DFT results

tetragonal TaVSe5 (No. 107), P = 3 GPa by DFT (PBE) → magnetic moment 0.00 μB/atom
tetragonal GdLaAg4Sn4 (No. 99), (110) in-plane biaxial strain of +2%, no out-of-plane cell relaxation by DFT (PBEsol) → magnetic moment 0.69 μB/atom
rhombohedral TiBiMn2O6 (No. 146) by DFT (PBE) → magnetic moment 0.10 μB/atom
orthorhombic iron monoboride (No. 62), under uniaxial strain of -4.5% in the [100] direction by MS2 → magnetic moment 0.54 μB/atom [lab value: unstrained FeB (FeB type, Pnma): saturation moment per atom 0.56 μB (bulk magnetic measurements)]
alpha-Fe2O3 (R-3c), +4.5% biaxial strain in the (0001) plane, other dimensions held by rSCAN → magnetic moment 0.00 μB/atom [lab value: unstrained Fe2O3 (α (hematite), R-3c): saturation moment per atom 0.002 μB (in a saturating field, along perpendicular to [111], weak ferromagnetic moment of canted antiferromagnet)]
EuSrSeTe (R3m), -4.5% uniaxial strain along [0001] by SCAN → magnetic moment 1.75 μB/atom
K2CoTe2O6 (C2/m) by PBE+U → magnetic moment 0.00 μB/atom
monoclinic CoPt2Ni (No. 8), under uniaxial strain of -1.5% in the [100] direction by r²SCAN+rVV10 → magnetic moment 0.88 μB/atom
BaTi3O6 (P4/mmm), at 6 GPa by DFT (PBEsol) → magnetic moment 0.17 μB/atom
trigonal Fe6SnGe2Si3 (No. 156), under uniaxial strain of +1.2% in the [0001] direction by DFT (PBEsol) → magnetic moment 0.55 μB/atom
Pb2TiTaO6 (P4/mmm), +1.6% uniaxial strain along [110] by DFT (PBE) (remark: doubtful) → magnetic moment 0.05 μB/atom
orthorhombic V2TaMoO8 (No. 65), under uniaxial strain of -2.25% in the [100] direction by BLYP → magnetic moment 0.41 μB/atom
tetragonal Fe3CoTe4 (No. 115), (001) biaxial strain, ε = -3% by DFT (PBE) → magnetic moment 0.77 μB/atom
Cs2Co3N2S (P6/mmm) by DFT-LDA → magnetic moment 0.38 μB/atom
MgMnTe2 (Cm), +2.25% uniaxial strain along [001], other dimensions held by DFT (PBEsol) → magnetic moment 0.00 μB/atom
rhombohedral MnVO3 (No. 148), P = 1.5 GPa by HSEsol → magnetic moment 0.80 μB/atom
La3FeAl2O9 (P4/mmm), -3.6% biaxial strain in the (001) plane, other dimensions held by DFT (PBEsol) → magnetic moment 0.15 μB/atom
rhombohedral BaCo2AsPO8 (No. 146), (0001) biaxial strain, ε = -1% by DFT-LDA → magnetic moment 0.46 μB/atom
trigonal CrVAs2 (No. 164) by DFT (PBEsol) → magnetic moment 0.78 μB/atom
NiAs-type chromium antimonide, (10-10) biaxial strain, ε = +2.4% by DFT (PBEsol) → magnetic moment 1.36 μB/atom
monoclinic CdMn5Te6 (No. 12) by DFT (PBE) → magnetic moment 1.67 μB/atom
tetragonal Gd2CuS4 (No. 139) by DFT (PBEsol) → magnetic moment 1.99 μB/atom
rutile VO2 (P42/mnm), -1.2% uniaxial strain along [001] by DFT (PBE) → magnetic moment 0.33 μB/atom
trigonal MnFeTe2 (No. 164), (0001) biaxial strain, ε = +1% by DFT (PBE) → magnetic moment 1.19 μB/atom